PBEsol ΔSCF on r2SCAN+rVV10 geometries predicts that a surface Al atom (bonded to 5 O, and to O of the adsorbate; 1.7 Å below the adsorbate-free surface's top heavy atom) beside intact adsorbed acetic acid on OH-terminated α-Al2O3(1-102) with terminal and bridging OH densities of 4.1 and 4.1 nm⁻², respectively (at a coverage of 0.82/nm²) (remark: a bond of the surface opens) has an Al 2p3/2 BE shift from the substrate signal of -0.03 eV.
r2SCAN ΔSCF on r2SCAN+rVV10 geometries predicts that a surface Al atom (bonded to 3 N, and to N of the adsorbate; 0.1 Å above the adsorbate-free surface's top heavy atom; one of 2 alike) beside intact adsorbed Hf(NEtMe)4 on pristine AlN (10-10) facet (at a coverage of 0.59/nm²) (remark: its lab check passed, but had no case like this; partly dissociated, with a bond stretched by over 18%; at best metastable, as a reacted form is lower) has an Al 2p3/2 BE shift from the substrate signal of -0.18 eV, an Al 2p3/2 BE shift from the substrate line (initial-state part only) of -0.22 eV and a relaxation contribution to the Al 2p3/2 chemical shift with respect to the substrate peak of 0.04 eV.